Simulation summary

Ba3S5Zr(110) surface (I4/mcm), terminated by a half-occupied layer of Ba2S2 over BaS2, from the bulk band edges by r2SCAN+rVV10 => electron affinity 2.79 eV
In3AsP2 (Cc), (101) surface, ending in In3AsP2 over In3AsP2, from the bulk band edges by DFT-HSE06 => electron affinity 4.37 eV
NiV2O6·4H2O(100) surface (C2/c), terminated by O over VH, from the bulk band edges by r2SCAN+U => electron affinity 4.37 eV
Mg3Nb6O11 (P-3m1), (01-11) surface, ending in Mg over Nb, from the bulk band edges by DFT-HSE06 => electron affinity 1.54 eV
CaAl2Si2-type As2BaCd2(10-12) surface, terminated by a half-occupied layer of Ba over Cd, from the bulk band edges by r2SCAN+rVV10 => electron affinity 2.61 eV
BaNiO2(111) surface (Cmcm), terminated by a half-occupied layer of Ba over O, from the bulk band edges by r2SCAN+U => electron affinity 1.58 eV
open-framework silicon (Si24) (Cmcm), (010) facet, terminated by a half-occupied layer of Si over Si and Si, from the bulk band edges by DFT-HSE06 => electron affinity 3.77 eV [experiment: Si (diamond, Fd-3m): electron affinity = 4.05 eV (300 K)]
Cu2S2Se2SiZn(001) surface (C2), terminated by a half-occupied layer of Zn over Se, from the bulk band edges by DFT-HSE06 => electron affinity 3.70 eV
Ag3Ga2AlSe6 (I-4), (103) surface, ending in 3 Se over 3 Ga, from the bulk band edges by DFT-r2SCAN => electron affinity 4.68 eV
O25Ta9V(120) surface (I-4), terminated by O over O, O and O, from the bulk band edges by DFT-HSE06 => electron affinity 4.80 eV
Cs2In2(Te4O10)(TeO3)2 (P-1), (010) surface, ending in Te over O, from the bulk band edges by DFT-r2SCAN => electron affinity 2.31 eV
BaCrF4(101) surface (I4/mcm), terminated by F over Cr, from the bulk band edges by DFT-HSE06 => electron affinity 1.76 eV